Computed values

Compound & Symmetry & System & Theory & Result \\
\hline
tetragonal RuBi4 & P4/nbm & - & r2SCAN+rVV10 & free-carrier plasma frequency 3.55 eV; rms band velocity at the Fermi level 5.00 ×10⁵ m/s; λ × ρ0 21.2 ×10⁻¹⁶ Ω m²; ωp,min 3.06 eV; maximum Drude plasma frequency 4.37 eV; product of resistivity and electron mean free path along the most favourable axis 15.0 ×10⁻¹⁶ Ω m² \\
tetragonal Rb2PoBr6 & I4/m & - & r2SCAN+rVV10 & me* (DOS) 1.4 m_e; conduction-band effective DOS at 300 K 4.4e+19 cm^-3; energy difference between the first and second conduction bands 0.76 eV; mh 1.9 m_e; mh* (DOS) 4.0 m_e; valence band effective density of states Nv at 300 K 2e+20 cm^-3 \\
tetragonal U2SbN2 & I4/mmm & Sb-121 Mossbauer data & r2SCAN meta-GGA & Sb isomer shift relative to InSb 0.65 mm/s; Sb Mössbauer quadrupole coupling constant e²qQ 1.02 mm/s; EFG Vzz (Sb) -2.34 ×10²¹ V/m²; EFG asymmetry parameter η at the Sb site 0.89 \\
YNi2Si2 & I4/mmm & - & r2SCAN meta-GGA & yttrium 4d occupation number per atom 2.2; centroid of the occupied Y 4d PDOS (EF = 0) -2.90 eV; nickel 3d occupation number per atom 8.9; centroid of the occupied Ni 3d PDOS (EF = 0) -2.36 eV; silicon 3p occupation number per atom 3.1; centroid of the occupied Si 3p PDOS (EF = 0) -3.68 eV \\
trigonal PbTaNbO6 & P-31c & - & r2SCAN shifted to the HSE06 gap & refractive index at 589 nm (E ⊥ c) 2.27; refractive index nc at 589 nm 2.22 \\
orthorhombic RhPd3Pt4 & Immm & - & r2SCAN meta-GGA & ε′(633 nm) -25; imaginary relative permittivity (2nk) at 633 nm 17 \\
tetragonal Zr3Ni2 & P4/mbm & - & r2SCAN meta-GGA & unscreened intraband plasma energy 2.97 eV; lowest principal unscreened plasma frequency 2.31 eV; position of the lowest plasmon resonance 15.50 eV; plasmonic quality factor −ε1/ε2 at 633 nm 0.26; solar absorptance of an opaque sample 37 %; daylight transmission at 10 nm thickness 23 % \\
rhombohedral Ti4SnC2 & R-3m & - & r2SCAN meta-GGA & absorption cross section per unit volume of a small sphere in water from 400 to 700 nm 13 μm²/μm³; absorption cross section per unit volume of a small sphere in water from 700 to 1350 nm 6.1 μm²/μm³ \\
Hf2Pt2GaSb & I-42d & - & r2SCAN meta-GGA & volume per atom 20.4 Å³ per atom \\
CaB5O7F3 & Cmc21 & - & HSE06 hybrid DFT & theoretical band gap Eg 8.78 eV \\
orthorhombic YZr & Pmmn & - & r2SCAN meta-GGA & volume per atom 27.8 Å³ per atom \\
triclinic MnTa2F12 & P-1 & - & r2SCAN+U+rVV10 & me* (10° from [1−1−1]) 8.9 m_e; me* at 19° from b 22 m_e; CB effective mass me* at 26° from the a* direction 34 m_e \\